Calculated properties

At the r2SCAN level, the (10-10) surface of δ′-niobium(III) nitride (7.7 Å thin film) shows a work function of 3.64 eV. When NbN (phase not stated) is measured, the work function is 3.92 eV. At the TPSS level, Cs2BrCl in P4/mmm shows a volume of 39.7 Å³/atom. At the HSE06@PBE level, corundum-type gallium sesquioxide shows a calculated widest gap near the Fermi level of 4.513 eV and a calculated gap between filled and empty levels of 4.513 eV. In the lab, it shows a band gap of 5.1 eV (α, corundum). According to revPBE+D3(BJ), the (111) surface of SrBi3 in Pm-3m (14.4 Å thin film) has a work function of 3.49 eV. At the PBE level, the (100) surface of IrSnO4 in Cmmm (13.3 Å thin film) shows a surface energy of 1.38 J/m2. According to PBE+D3(BJ), a freestanding sheet of PdNb2S6 in C2/m (1 ML) has a work function of 5.55 eV. At the PBEsol level, the (100) surface of Si5C in I-4m2 (7.1 Å film, hydrogen-capped) shows an ionization energy of 4.03 eV. According to PBE, FeNi2 in I4/mmm has an energy of formation of -0.05 eV/atom. According to r²SCAN+rVV10, manganese on the silver site in zinc-blende silver monoiodide (1 out of 16) (remark: doubtful: the moment doesn't fit the electron count, so bands are partly filled on this k-mesh) has a net spin moment of the cell of 4.25 μB and a largest spin moment on one atom of 4.011 μB. According to LAK, a neutral In vacancy (site 1 of 3) in In3GaAs2Sb2 in Pm (32-atom cell, from the pure elements) (remark: doubtful: it includes the strain energy of another functional's geometry) has a defect formation energy of 1.36 eV. According to rSCAN, Ta4Fe4Bi3Sb in P-43m has an energy of formation of 0.14 eV/atom. According to PBE, TaNbC2 in R-3m has a volume of 11.2 Å³/atom. At the LDA level, a freestanding sheet of arsenic (As) in Cmce (2-layer-thick film) shows a cleavage energy of 0.47 J/m2. At the PBE level, antimony on the selenium site (next to 4 Ga and 2 In) in InGaSe2 in P4/mmm (1 out of 16) shows a density of states within about 0.4 eV of the Fermi level of 0.396 states/eV per atom. According to PBE, the (100) surface of WGeSi in I4mm (8.1 Å thin film) has a density of states within about 0.2 eV of the Fermi level of 0.546 states/eV per atom. At the PBE level, the (010) surface of W3GeSi5 in Imm2 (9.8 Å thin film) shows a calculated band gap of 0.00 eV. At the PBE level, the (001) surface of B27 titanium monosilicide (5.0 Å thin film) shows a density of states within about 0.2 eV of the Fermi level of 1.265 states/eV per atom. According to PBE, the (001) surface of B1 zirconium(III) nitride (15.9 Å thin film) (remark: doubtful: the k-mesh, or the interpolation on it, may be too coarse) has a work function of 2.25 eV. When ZrN (Fm-3m) is measured, the work function is 3.9 eV. At the PBE level, selenium on the sulfur site in AuCu3OS in R3m (1 out of 4) shows a lattice constant a of 6.620 Å, a lattice constant c of 8.518 Å, a mean distance from the doped site to its 4 nearest neighbours of 2.294 Å and a change in volume per atom of 2.121 %. At the LDA level, Li2SeS in P6_3mc shows an energy of formation of -0.97 eV/atom. According to PBEsol, the (100) surface of orthorhombic osmium diboride (4.3 Å thin film) has a work function of 5.07 eV. According to PBE, the (11-20) surface of nickel trialuminide (NiAl3) in R-3m (4.3 Å thin film) has a density of states within about 0.2 eV of the Fermi level of 0.636 states/eV per atom. At the MACE-MPA-0 (machine-learned potential) level, MnMoN2 in P6_3/mmc shows an energy of formation of -0.42 eV/atom. According to PBEsol, the (001) surface of CoNi4 in C2/m (15.7 Å thin film) has a work function of 4.71 eV.